Simulation summary

At the DD-RSH-CAM level, Sr(Sn) in rutile tin(IV) oxide (P42/mnm) (remark: the host's gap may be too wide) shows a (-1/-2) CTL above the VBM of 2.41 eV and a (-1/-2) CTL below the CBM of 1.73 eV.

According to transition-state theory on r2SCAN+rVV10 (no better than guessing on published processes), the initial uptake of bis(tert-butylimido)bis(dimethylamido)molybdenum after the inhibitor (dimethylamino)trimethylsilane (100 Pa; a layer with a one-molecule gap in each cell wherever it stays) on bare W(110) versus amorphous Si3N4 with 4.3 NH2 and 4.3 NH per nm² (precursor at 10 Pa) (remark: this method missed its lab check on sticking probabilities; first steps on ideal surfaces, not a film's selectivity; one patch of a glass that a learned potential made; the slab has a lower form; this approach missed its lab check on selectivity; uptake on W(110) may be too high) has a log10(R_W(110)/R_Si3N4) for uptake at 150 °C of 4.6, a log10(R_W(110)/R_Si3N4) for uptake at 250 °C of 5.5 and a log10(R_W(110)/R_Si3N4) for uptake at 350 °C of 6.0.

According to ωB97M-V//ωB97X-D3(BJ), the gas-phase dissociation (CF3)2CHOH⁻ (rearranged) → CF3CHOH⁻ (rearranged) + CF3 (parent molecule: hexafluoroisopropanol) (remark: not checked against measurements) has a dissociation energy D_0 of 1.66 eV.

According to rev-vdW-DF2, ClF3 adsorbed on Mo(110)-(2×1)-O with 0.5 ML O in threefold hollows (coverage 0.89 per nm², reacted: split into Cl (on Mo) and 3 × F (on Mo), 3 Cl-F bonds opened) has a shortest interfacial Cl-Mo bond, adsorbate Cl to substrate Mo of 2.47 Å.

According to r2SCAN, a nearest-neighbor C(Al)–F(O) pair in sapphire (aluminum(III) oxide) (charge 0, atom: C with 3 O at 1.49 to 1.52 Å and 1 Al at 2.11 Å, part of the defect) has a ground-state Bader charge of C of 0.82 e.

At the harmonic transition-state theory on rev-vdW-DF2 level, the reaction CH2CNHC* → CH2CNC* + H* on Ru(0001) (remark: this method missed its lab check on barriers) shows a log10 of the forward rate constant in s⁻¹ at 200 °C of 2.0, a log10 of the forward rate constant in s⁻¹ at 300 °C of 4.0, a log10 of the forward rate constant in s⁻¹ at 400 °C of 5.4 and a log10 of the reverse rate constant in s⁻¹ at 300 °C, per site at unit coverages of 2.8.

At the r2SCAN ΔSCF on r2SCAN+rVV10 geometries level, a C atom (in C9H16HfN2; bonded to 3 H and N; one of 3 alike) of the adsorbed product of the step O-Hf(C5H5)(NMe2)2* + H → O-Hf(C5H5)(NMe2)(NMeCH2)* + H2 (earlier: HfCp(NMe2)3 binds at O-H and loses NMe2 as HNMe2) on (101)-oriented α-cristobalite SiO2 with a single-silanol surface concentration of 4.9 × 10¹⁴ cm⁻² (coverage 0.61 per nm²) (remark: its lab check passed, but had no case like this; the product may have lower forms) shows a C 1s core ionization energy (relative to the vacuum level of the surface with no adsorbate, calibrated using one experimental peak) of 291.11 eV.

At the DD-RSH-CAM level, P(O) in rhombohedral yttrium oxide fluoride (R-3m) shows a shortest P–O separation, defect charge +5 of 1.55 Å, a phosphorus displacement from the lattice site in the +5 charge state of 0.79 Å, a shortest P–O separation, defect charge +3 of 1.63 Å, a phosphorus displacement from the lattice site in the +3 charge state of 0.71 Å, a shortest P–O separation, defect charge +1 of 1.77 Å and a phosphorus displacement from the lattice site in the +1 charge state of 0.51 Å.

According to r2SCAN, an In atom (neighbours O at 2.01, 2.03, 2.17 and 2.54 Å; H at 1.82 Å; nearest metal Ga at 2.97 Å; 1.62 Å from the defect) at an O vacancy holding one H (charge 0; as H on metal; the missing O was bonded to 2 In, 1 Ga and 1 Zn; nearest metals In at 1.6 Å, Ga at 2.3 Å, Zn at 2.3 Å, In at 2.4 Å and Ga at 3.4 Å) in amorphous InGaZnO4 cooled from the melt at 3 K/ps (remark: not checked against measurements; a learned potential made the glass; it may ionize in a larger cell; this method's Ga and In couplings were 30 to 70% too small in two measured radicals; the isotropic part lacks core polarization; this form is never the stable one in HSE06) has an isotropic hyperfine parameter a for In-115 of -52.7 MHz, a ¹¹⁵In hyperfine interaction along the principal axis of weakest coupling of -37.2 MHz, a principal value of A(¹¹⁵In) with the second-largest magnitude of -60.2 MHz and a ¹¹⁵In HFCC (largest-magnitude principal component) of -60.8 MHz.

According to RPBE-D3//r2SCAN+rVV10, adsorption structure of CH4 on bare, non-hydroxylated α-MoO3(010) (coverage 0.77 per nm², intact) has a binding energy to the surface (negative if bound) of -0.11 eV.

According to HSE06, Cu on Ti's site in rutile TiO2 (P42/mnm) (charge -2, spin 1/2, about C2h symmetry, nucleus: O with 2 Ti at 1.85 Å and 1 Cu at 2.09 Å, 2.09 Å from the atom with the most spin, mean of 2 alike) has a ¹⁷O Fermi contact term of -8.74 MHz, a ¹⁷O dipolar hyperfine coupling T (A∥ = a_iso + 2T) of -2.26 MHz, a ¹⁷O CQ of -1.71 MHz, a η_EFG of 0.46, a N↑ − N↓ in the atom's Voronoi cell of 0.008 electrons and a l = 0 projected spin population in the atom's PAW sphere of 0.001 electrons.

According to r2SCAN, interstitial H in wurtzite GaN (P63mc) has a shortest H–N separation, defect charge +1 of 1.01 Å and a shortest H–Ga separation, defect charge -1 of 1.82 Å.

According to r2SCAN, an O atom (bonded to 3 Ga; 3.18 Å from the defect) at an O vacancy (charge 0; the missing O was bonded to 3 Ga; nearest metals Ga at 1.4 Å, Ga at 1.6 Å, Ga at 2.1 Å, Ga at 2.8 Å and Ga at 3.4 Å) in amorphous In-Ga-Zn oxide (In:Ga:Zn = 1:4:1) (remark: not checked against measurements; a learned potential made the glass; with the core hole its sign may differ) has a ΔEB(O 1s, initial state) with respect to the pristine-film O average of 0.20 eV and an initial-state oxygen 1s core-electron binding energy minus that of the same atom without the defect of 0.15 eV.

According to r2SCAN+rVV10, S/monolayer MoS2 (freestanding) (coverage 0.72 per nm²) has a net atoms-in-molecules (Bader) charge on the adsorbate of -0.12 e, a change in vacuum level on adsorption of 0.18 eV and a magnitude of the net Hirshfeld spin moment on the adsorbate of 0.00 μB.

At the r2SCAN with half a core hole level, an O atom (neighbours Ga at 1.86 Å (which has 4 O), In at 2.12 Å (5 O), In at 2.37 Å (6 O); 2.2 Å from the defect) at an O vacancy (charge +2; the missing O was bonded to 2 In and 1 Ga; nearest metals Ga at 1.9 Å, In at 2.2 Å, In at 2.2 Å, In at 3.4 Å and In at 3.8 Å) in amorphous multicomponent oxide with In, Ga and Zn cations in a mole ratio of 3:1:1 (1 eV broadening, energy scale calibrated to ZnO's measured peak) (remark: not checked against measurements; a learned potential made the glass; includes a lasting rearrangement of the glass) shows a σ_peak (O K-edge absorption, 1st of 4 peaks) of 1.46 Mb, a σ_peak (O K-edge, 2nd of 4 peaks) of 0.72 Mb, an oxygen K-edge X-ray absorption cross section at peak 3 of 4 of 0.57 Mb and an O K-edge absorption cross section at the 4th of 4 peaks of 0.49 Mb.

At the r2SCAN level, an extra Al atom in fluorosilicate glass (SiOF) with 7% F (charge +2, mean over cells' lowest sites) (remark: this method missed its lab check; the glass is a bond-switching model) shows a nearest-neighbour distance from Al of 1.94 Å.

According to RPBE on r2SCAN+rVV10 geometries, single Sn adatom on suspended monolayer 1H (trigonal prismatic) MoS2 with one Mo site occupied by Nb (remark: the same calculation in r2SCAN+rVV10 missed its lab check) has an E_sheet + E_free atom − E_sheet+atom at the most stable site of 2.01 eV, an energy at the penetration transition state, referenced to the free atom of 4.97 eV, a ΔE_min (ref. adatom on pristine sheet) of -1.38 eV and a transition-state energy of through-layer migration, adatom on the pristine layer as reference of 5.60 eV.

According to ωB97X-D3(BJ), gaseous SiBrI (name: bromoiodosilylene) has a harmonic vibrational frequency of mode 1 of 3 (ascending order) of 110 cm-1, a harmonic vibrational frequency of mode 2 of 3 (ascending order) of 376 cm-1 and a harmonic vibrational frequency of mode 3 of 3 (ascending order) of 423 cm-1.

According to PBEsol, the Σ43 (761)[-111] symmetric tilt grain boundary in diamond-cubic Si (remark: not checked against measurements; may depend on the cell's size) has a γGB of 0.509 J/m2.

At the r2SCAN+rVV10 level, a P4mm PbTiO3(001) slab between two SrO-terminated SrRuO3(001) electrodes held at the same potential (17 cation planes thick, ending in TiO2, cubic perovskite SrRuO3 strained to fit the film, abrupt single-domain model, with Sn in place of all the outermost cations at its top interface, polarized away from the top interface) (remark: not checked against measurements; sensitive to spin; carriers spilled into the film in r2SCAN+rVV10, so barriers and fields reflect a pinned band edge, not the interface) shows a mid-film electric displacement of 54.1 μC/cm².

According to PBEsol ΔSCF on r2SCAN+rVV10 geometries, a surface Zn atom (bonded to 3 F and O; 1.4 Å below the surface's top heavy atom; one of 4 alike) of fluorinated wurtzite ZnO(10-10), with 11.9 F per nm² (remark: its lab check passed, but had no case like this; the surface is metastable, as it has a lower form; its calibration, in a metal, may not carry over) has a binding energy Eb of the zinc 2p3/2 level with respect to the vacuum level on a scale anchored to one measured peak of 1028.44 eV.

According to rev-vdW-DF2 on r2SCAN+rVV10 geometries, the reaction Si-O + HCl → Si-Cl + H-O of one molecule with one Si-O bond in a-SiOC (9 at.% C, H-free, Si42C10O64 supercell) (lowest found in a search over such bonds) (remark: barely checked against measurements; the glass is a bond-switching model; probably about 0.2 eV too low, to judge by coupled cluster on molecules) has a relative TS energy ΔETS (w.r.t. the gas-phase reactant and guest-free glass) of 0.11 eV.

At the transition-state theory on rev-vdW-DF2//r2SCAN+rVV10 level, the reaction EtSH → SH* + C2H5* (EtSH = ethanethiol) on bare TiN(100) slab (1.16 nm² cell, gas at 10 Pa) (remark: this method missed its lab check on sticking probabilities; a lower path may exist; with estimated vibrations) shows a decadic logarithm of the rate coefficient in s⁻¹ for reaction out of the adsorbed state at 250 °C of 3.7.

According to a mean-field microkinetic model on optB88-vdW//rev-vdW-DF2 (worse than guessing on published processes), thermal atomic layer deposition of NiAl from sequential pulses of Ni(acac)2 and AlH(CH3)2 on the Al/Ni-terminated NiAl(110) surface (doses: 10 Pa for 2 s then 100 Pa for 10 s, with 5 s purges, acac: acetylacetonate) (remark: this model missed its lab check; the model has no sink for the precursor's carbon, so any that stays limits growth; saturation is unsure, as dense layers rebuild the surface; no growth of NiAl, with solid C favoured; that may be false, as this functional puts deposition too far uphill) has a net Al growth per cycle at 200 °C of 0.098 atoms/nm² and a net Ni growth per cycle at 200 °C of 0.024 atoms/nm².

At the scalar-relativistic r2SCAN level, an isolated pair of neutral Ag and Pb atoms (lowest electronic state found, relative to the separate atoms) (remark: not checked against measurements; lacks spin-orbit coupling, which matters here) shows an E_int at R = 2 Å of 2.383 eV, an E_int at R = 2.2 Å of -0.338 eV and an E_int at R = 2.4 Å of -1.398 eV.

At the r2SCAN+rVV10 on rescaled rev-vdW-DF2 geometries level, the Sc-terminated ScSi(010) surface with one Sc atom at 2.6 Å depth replaced by C (axes c < a < b, C relaxes off the site) (remark: the same calculation in rev-vdW-DF2 missed its lab check on pure metals; run without spin, though it may be magnetic; metastable, as the impurity lies lower away from the site) shows a substitution energy E_subst with CH4 gas minus 2 H2 as the C source and solid Sc as the Sc sink of 5.99 eV.

According to r2SCAN with semicore states, an O atom (bonded to 2 In and 2 Ga at 1.85 to 2.23 Å) in amorphous multicomponent oxide with In, Ga and Zn cations in a mole ratio of 1:1:2 (defect-free, quenched sample 6) (remark: such values missed their lab check; a learned potential made the glass) has a ¹⁷O quadrupolar coupling constant C_Q of -1.19 MHz.

According to transition-state theory on ωB97M-V//PBE0-D3(BJ), the gas-phase reaction W(O)HCl3 → WOCl2 + HCl (remark: not checked against measurements; the products need a change of spin) has a common logarithm of the unimolecular rate coefficient in the high-pressure limit (s⁻¹), 200 °C of -3.8, a common logarithm of the unimolecular rate coefficient in the high-pressure limit (s⁻¹), 300 °C of -0.6 and a common logarithm of the unimolecular rate coefficient in the high-pressure limit (s⁻¹), 400 °C of 1.6.

At the r2SCAN level, wurtzite AlN with Mg on 12.5% of the cation sites and Zr on 12.5% of the cation sites, with the dopants filling adjacent basal planes in turn (stress-free, Al36Mg6Zr6N48 cell) shows a longitudinal acoustic velocity along c (open circuit) of 9.66 km/s.

According to r2SCAN, amorphous MgSiO3 with one added Mg atom (mean over cells' lowest sites) (remark: not checked against measurements; a learned potential made the glass; a charge between them is left out, as it didn't stay on the guest) has a (+2/0) CTL above the VBM of 3.21 eV.

At the r2SCAN-D4/SMD//B3LYP-D4 with no outer waters level, the aqueous equilibrium [MoO2(OH)2(H2O)] + C2H5NO2 ⇌ [MoO2(C2H4NO2)(OH)(H2O)] + H2O (ligand, in any protonation state: glycinate) (remark: not checked against measurements, and ωB97M-V/SMD's mean absolute error on binding constants is 8.1 log units) shows a log K value for the reaction at 25 °C of 2.4.

At the PBEsol on rescaled r2SCAN geometries level, oxygen trapped by the silicon vacancy in titanium disilicide (Cmcm) (the lowest of the inequivalent Si sites, O next to 1 Si and 2 Ti, including the vacancy's formation, O taken from O2 gas, removed Si referred to the pure element) (remark: not checked against measurements) shows a solution energy without ZPE correction of -0.71 eV and a zero-point-corrected dissolution energy (zero-point term from r²SCAN) of -0.69 eV.